formula  space group  system  method  remark  result
Zr2CuSi4  Cmcm  r2SCAN structure, axes c < a < b  HSE06 + Boltzmann transport with a constant mean free path  the same calculation in r2SCAN missed its lab check; a component's sign depends on the scattering that is assumed; so anisotropic that a polycrystal's value can lie far from the mean  ordinary weak-field Hall coefficient at 295 K (negative if electron-like) (field along a) 8.48 ×10⁻¹⁰ m³/C; ordinary weak-field Hall coefficient at 295 K (negative if electron-like) (field along b) 0.994 ×10⁻¹⁰ m³/C; ordinary weak-field Hall coefficient at 295 K (negative if electron-like) (field along c) 11.0 ×10⁻¹⁰ m³/C; ordinary weak-field Hall coefficient at 295 K (negative if electron-like) (averaged over directions) 6.82 ×10⁻¹⁰ m³/C
diamond cubic silicon  Fd$\bar{3}$m  substitutional Te impurity (Te$_{\mathrm{Si}}$), charge +1, spin 1/2, about Td symmetry, nucleus: Si with 4 Si at 2.35 to 2.36 Å, 3.64 Å from the atom with the most spin, mean of 12 alike  HSE06  probably depends on the cell's size; sensitive to the k-mesh  net spin on the atom (in its Voronoi cell) 0.008 electrons; net s spin on the atom (in its PAW sphere) 0.001 electrons; net d spin on the atom (in its PAW sphere) 0.001 electrons
the gas-phase reaction NbF4(NEtMe) → NbF4 + NEtMe  -  -  PBE0-D3(BJ)  -  Nb-N distance to the leaving ligand in the reactant 1.907 Å; total Wiberg-Mayer bond order to the leaving ligand 1.17; relaxed force constant of the bond that breaks 404 N/m; Bader charge on the leaving ligand in the reactant -0.30 e; electronic dissociation energy to unrelaxed fragments 399 kJ/mol
the gas-phase dissociation TiF4(C2H4) → TiF4 + C2H4  -  -  B2GP-PLYP-D3(BJ)//ωB97X-D3(BJ)  not checked against measurements  bond dissociation energy at 0 K 0.16 eV